Within DFT-r2SCAN, GaAl$_2$WTiHf [No. 8] (1/1 SL) is found to have an average distance d$_{avg}$ from Hf to the 16 nearest atoms of 3.088 Å and an average distance d$_{avg}$ from Ti to the 16 nearest atoms of 3.088 Å. Within DFT-r2SCAN, ordered Hf$_{0.5}$Ti$_{0.5}$Cr$_2$ [No. 51] (2/2 SL) is found to have an average distance d$_{avg}$ from Hf to the 16 nearest atoms of 2.922 Å.